HfN₈TaZr₆ [Fm-3m] by DFT (PBEsol) -> calculated band gap 0.00 eV